## RhAu5 (space group Amm2)
DFT (r2SCAN) results
mean atoms-in-molecules (AIM) charge on Rh: 0.15 e
mean atoms-in-molecules (AIM) charge on Au: -0.03 e

## La6P2S3Te (space group C2/m, no. 12)
r2SCAN+rVV10 results
shear modulus of elasticity: 43.0 GPa
modulus of elasticity in tension: 109 GPa
Poisson ratio: 0.27
theoretical density: 5.65 g/cm³
bulk modulus B: 77.7 GPa
Ranganathan–Ostoja-Starzewski anisotropy index: 1.6

## C5H8BrIN2OS (space group P-1, no. 2)
r2SCAN+rVV10 results
B/G: 2.17
longitudinal speed of sound: 2.96 km s⁻¹
transverse elastic wave velocity v_t: 1.58 km s⁻¹
average sound velocity: 1.76 km s⁻¹
Debye temperature θ_D: 225 K
κ_L,min: 0.62 W/m·K

## NaCaFeH6 (space group F-43m)
DFT (r2SCAN) results
formation energy: -0.35 eV per atom

## La5N4O (space group Immm, no. 71)
DFT (r2SCAN) results
stiffness coefficient c11: 225 GPa
stiffness coefficient c12: 83.1 GPa
stiffness coefficient c13: 86.4 GPa
stiffness coefficient c22: 230 GPa
stiffness coefficient c23: 83.8 GPa
stiffness coefficient c33: 218 GPa

## CrGeO6Sb (space group P42nm, no. 102)
r2SCAN+U results
bulk modulus: 233 GPa

## BiLaO3 (space group P21/m, no. 11)
r2SCAN shifted to the HSE06 gap results
refractive index at 589 nm nearly normal to the bc plane: 2.19
refractive index at 589 nm for light polarized along b: 2.25
589 nm refractive index for polarization 8° off the c-axis: 2.30

## F6Rb3Rh (space group C2/m, no. 12)
DFT (r2SCAN) results
mean atoms-in-molecules (AIM) charge on Rb: 0.91 e
mean atoms-in-molecules (AIM) charge on Rh: 1.65 e
mean atoms-in-molecules (AIM) charge on F: -0.73 e